First-principles data

PET-MAD-S 1.6 (machine-learned potential) run on Ba2Ta2O7 (space group Imma) finished: volume per atom = 14.8 A^3/atom
LAK run on ordered In0.5Al0.5N (space group Cm, #8), uniaxial [010] strain of +1.2% (remark: doubtful) finished: harmonic average of the effective mass of holes over crystal directions = 0.612 m_e
PET-OMat-S (machine-learned potential) run on Au5Ga (space group R32) finished: formation energy from the elements = -0.07 eV/atom
GGA-PBEsol run on PbGe7 (space group P3m1) finished: formation energy from the elements = 0.12 eV/atom